P21/m Zn3Mo2O9(101) on R-3m SrZrN2(10-14)
functional: r²SCAN+rVV10 with HSE06 band edges
band offset VBM(Zn<sub>3</sub>Mo<sub>2</sub>O<sub>9</sub>) − VBM(SrZrN<sub>2</sub>): -2.97 eV
band offset CBM(Zn<sub>3</sub>Mo<sub>2</sub>O<sub>9</sub>) − CBM(SrZrN<sub>2</sub>): 0.29 eV

Si<sub>3</sub>Ge(112) (P-4m2) [diamond structure (110)] deposited on zinc tin phosphide (110) (I-42d), lattice match 3
functional: r²SCAN+rVV10
remark: not checked against measurements
band offset VBM(Si<sub>3</sub>Ge) − VBM(ZnSnP<sub>2</sub>): 0.27 eV
band offset CBM(Si<sub>3</sub>Ge) − CBM(ZnSnP<sub>2</sub>): -0.56 eV

aluminum arsenide (110) (F-43m) deposited on cadmium silicon arsenide (110) (I-42d)
functional: HSE06
remark: not checked against measurements
band offset VBM(AlAs) − VBM(CdSiAs<sub>2</sub>): -0.35 eV
band offset CBM(AlAs) − CBM(CdSiAs<sub>2</sub>): 0.17 eV

silver aluminum sulfide (101) (I-42d) deposited on magnesium silicon arsenide (101) (I-42d), lattice match 2
functional: HSE06
remark: this method missed its lab check
band offset VBM(AgAlS<sub>2</sub>) − VBM(MgSiAs<sub>2</sub>): -0.55 eV
band offset CBM(AgAlS<sub>2</sub>) − CBM(MgSiAs<sub>2</sub>): 0.88 eV